We ran r²SCAN+rVV10 on TcCs<sub>2</sub>Cl<sub>5</sub>F [I4mm] and found that its electric field gradient V<sub>zz</sub> at Cs is 3.50 ×10²¹ V/m², its EFG asymmetry parameter η at the Cs site is 0.04, its Cs quadrupolar coupling constant C<sub>Q</sub> (absolute value) is 0.290 MHz, its highest pure quadrupole resonance frequency of cesium is 0.062 MHz, its electric field gradient V<sub>zz</sub> at Tc is -3.90 ×10²¹ V/m² and its EFG asymmetry parameter η at the Tc site is 0.00.
We ran r²SCAN+rVV10 on the tantalum selenide TaSe<sub>3</sub> [P2<sub>1</sub>/m] and found that its electric field gradient V<sub>zz</sub> at Ta is 16.4 ×10²¹ V/m², its EFG asymmetry parameter η at the Ta site is 0.26, its Ta quadrupolar coupling constant C<sub>Q</sub> (absolute value) is 1260 MHz and its highest pure quadrupole resonance frequency of tantalum is 268 MHz.
We ran r2SCAN meta-GGA on intermetallic Ag<sub>7</sub>Au<sub>2</sub>Al<sub>2</sub> [C2/m] and found that its electric field gradient V<sub>zz</sub> at Al is 1.06 ×10²¹ V/m², its EFG asymmetry parameter η at the Al site is 0.16, its Al quadrupolar coupling constant C<sub>Q</sub> (absolute value) is 3.74 MHz and its highest pure quadrupole resonance frequency of aluminum is 1.12 MHz.
When the cesium thallium actinium iodide CsTl<sub>2</sub>AcI<sub>6</sub> [R3] is calculated with r²SCAN+rVV10, the electric field gradient V<sub>zz</sub> at Cs is 3.86 ×10²¹ V/m², the EFG asymmetry parameter η at the Cs site is 0.00, the Cs quadrupolar coupling constant C<sub>Q</sub> (absolute value) is 0.320 MHz, the highest pure quadrupole resonance frequency of cesium is 0.069 MHz, the electric field gradient V<sub>zz</sub> at Ac is -3.42 ×10²¹ V/m² and the EFG asymmetry parameter η at the Ac site is 0.00.
When intermetallic Li<sub>2</sub>Ag<sub>2</sub>Al [C2/m] is calculated with r2SCAN meta-GGA, the electric field gradient V<sub>zz</sub> at Li is -0.02 ×10²¹ V/m², the electric field gradient V<sub>zz</sub> at Ag is -1.06 ×10²¹ V/m², the EFG asymmetry parameter η at the Ag site is 0.00, the electric field gradient V<sub>zz</sub> at Al is 0.90 ×10²¹ V/m², the EFG asymmetry parameter η at the Al site is 0.03 and the Al quadrupolar coupling constant C<sub>Q</sub> (absolute value) is 3.19 MHz.
When AgScSeS [R3m] is calculated with r2SCAN meta-GGA, the electric field gradient V<sub>zz</sub> at Se is 2.01 ×10²¹ V/m², the EFG asymmetry parameter η at the Se site is 0.00, the electric field gradient V<sub>zz</sub> at S is 4.09 ×10²¹ V/m², the EFG asymmetry parameter η at the S site is 0.00, the S quadrupolar coupling constant C<sub>Q</sub> (absolute value) is 6.86 MHz and the highest pure quadrupole resonance frequency of sulfur is 3.43 MHz.
When intermetallic SrRu<sub>4</sub>Sn<sub>6</sub> [I-42m] is calculated with r2SCAN meta-GGA, the electric field gradient V<sub>zz</sub> at Sr is 7.90 ×10²¹ V/m², the EFG asymmetry parameter η at the Sr site is 0.00, the Sr quadrupolar coupling constant C<sub>Q</sub> (absolute value) is 58.3 MHz, the highest pure quadrupole resonance frequency of strontium is 9.71 MHz, the electric field gradient V<sub>zz</sub> at Ru is 5.19 ×10²¹ V/m² and the EFG asymmetry parameter η at the Ru site is 0.00.
When LaYSb [I4/mmm] is calculated with r²SCAN+rVV10, the electric field gradient V<sub>zz</sub> at La is -23.0 ×10²¹ V/m², the EFG asymmetry parameter η at the La site is 0.36, the La quadrupolar coupling constant C<sub>Q</sub> (absolute value) is 115 MHz, the highest pure quadrupole resonance frequency of lanthanum is 24.2 MHz, the electric field gradient V<sub>zz</sub> at Y is -3.95 ×10²¹ V/m² and the EFG asymmetry parameter η at the Y site is 0.00.
We ran r2SCAN meta-GGA on the magnesium zirconium oxide MgZr<sub>6</sub>O<sub>12</sub> [R-3] and found that its electric field gradient V<sub>zz</sub> at Mg is 1.48 ×10²¹ V/m², its EFG asymmetry parameter η at the Mg site is 0.00, its Mg quadrupolar coupling constant C<sub>Q</sub> (absolute value) is 7.12 MHz, its highest pure quadrupole resonance frequency of magnesium is 2.14 MHz, its electric field gradient V<sub>zz</sub> at Zr is 5.46 ×10²¹ V/m² and its EFG asymmetry parameter η at the Zr site is 0.76.
We ran r²SCAN+U+rVV10 on the cesium silver manganese chloride CsAgMnCl<sub>6</sub> [P312] and found that its electric field gradient V<sub>zz</sub> at Mn is 0.31 ×10²¹ V/m², its EFG asymmetry parameter η at the Mn site is 0.00, its Mn quadrupolar coupling constant C<sub>Q</sub> (absolute value) is 2.51 MHz, its highest pure quadrupole resonance frequency of manganese is 0.752 MHz, its electric field gradient V<sub>zz</sub> at Cl is 14.0 ×10²¹ V/m² and its EFG asymmetry parameter η at the Cl site is 0.70.
We ran r²SCAN+rVV10 on Tm2MgSe4 [Fd-3m] and found that its electric field gradient V<sub>zz</sub> at Mg is 0.00 ×10²¹ V/m², its electric field gradient V<sub>zz</sub> at Se is 6.20 ×10²¹ V/m² and its EFG asymmetry parameter η at the Se site is 0.00.
We ran r²SCAN+rVV10 on C<sub>16</sub>H<sub>20</sub>BrN [P2<sub>1</sub>] and found that its electric field gradient V<sub>zz</sub> at N is -8.67 ×10²¹ V/m², its EFG asymmetry parameter η at the N site is 0.17, its N quadrupolar coupling constant C<sub>Q</sub> (absolute value) is 4.28 MHz, its highest pure quadrupole resonance frequency of nitrogen is 3.39 MHz, its electric field gradient V<sub>zz</sub> at Br is 72.9 ×10²¹ V/m² and its EFG asymmetry parameter η at the Br site is 0.10.
We ran r²SCAN+rVV10 on K<sub>3</sub>As<sub>2</sub>Te<sub>4</sub> [C2/c] and found that its electric field gradient V<sub>zz</sub> at As is 4.32 ×10²¹ V/m², its EFG asymmetry parameter η at the As site is 0.47, its As quadrupolar coupling constant C<sub>Q</sub> (absolute value) is 32.5 MHz and its highest pure quadrupole resonance frequency of arsenic is 16.8 MHz.
When the gold scandium tin telluride AuScSnTe<sub>3</sub> [P2<sub>1</sub>/m] is calculated with r²SCAN+rVV10, the electric field gradient V<sub>zz</sub> at Sc is 0.65 ×10²¹ V/m², the EFG asymmetry parameter η at the Sc site is 0.06, the Sc quadrupolar coupling constant C<sub>Q</sub> (absolute value) is 3.46 MHz, the highest pure quadrupole resonance frequency of scandium is 0.740 MHz, the electric field gradient V<sub>zz</sub> at Sn is 4.90 ×10²¹ V/m² and the EFG asymmetry parameter η at the Sn site is 0.44.
When intermetallic La<sub>3</sub>Pd<sub>2</sub>Au<sub>9</sub> [Immm] is calculated with r2SCAN meta-GGA, the electric field gradient V<sub>zz</sub> at Pd is 4.91 ×10²¹ V/m², the EFG asymmetry parameter η at the Pd site is 0.89, the Pd quadrupolar coupling constant C<sub>Q</sub> (absolute value) is 78.4 MHz and the highest pure quadrupole resonance frequency of palladium is 21.1 MHz.
We ran r2SCAN meta-GGA on ZnSr<sub>2</sub>TeO<sub>6</sub> [C2/m] and found that its electric field gradient V<sub>zz</sub> at Sr is -2.81 ×10²¹ V/m², its EFG asymmetry parameter η at the Sr site is 0.50, its Sr quadrupolar coupling constant C<sub>Q</sub> (absolute value) is 20.7 MHz, its highest pure quadrupole resonance frequency of strontium is 3.38 MHz, its electric field gradient V<sub>zz</sub> at Zn is -0.61 ×10²¹ V/m² and its EFG asymmetry parameter η at the Zn site is 0.90.